Compound	Space group	Case	Theory	Remark	Result
KNp2Te6 (potassium neptunium telluride)	Immm	-	DFT-PBEsol	doubtful: the k-mesh, or the interpolation on it, may be too coarse	largest spin moment on one atom 3.406 μB
Nb2CoAl4	Cm	-	PET-OMat-S (machine-learned potential)	-	volume 15.5 Å³/atom
ordered Ga0.5Al0.5Se0.75S0.25	P3m1	P = 1 GPa	r2SCAN+D3(BJ)	-	lattice constant a 3.683 Å; lattice constant c 31.52 Å; density 4.149 g/cm³; mean distance to the nearest neighbour 2.408 Å; shortest distance from Se to its first shell of neighbours 2.419 Å; longest distance from Se to its first shell of neighbours 2.437 Å
Zr2W3TiC6 (zirconium tungsten titanium carbide)	P4mm	+2% isotropic strain within the (100) plane	PET-OMat-S (machine-learned potential)	-	energy relative to the unstrained cell 14.38 meV/atom; mean in-plane stress, positive in tension 10.08 GPa
Na2HfF6 (sodium hafnium fluoride)	P-31m	-	DFT-r2SCAN	doubtful	hole mass (harmonic mean over directions) 8.990 m_e
intermetallic MoRu8	I4/mmm	-	AM05	-	density of states within about 0.2 eV of the Fermi level 1.105 states/eV per atom
CaCd3Se2Te2	P3m1	-	PET-MAD-S 1.6+D3(BJ) (machine-learned potential)	-	formation energy -0.87 eV/atom
Zr3TiS (zirconium titanium sulfide)	Pm-3m	-	DFT-PBEsol	-	volume 21.6 Å³/atom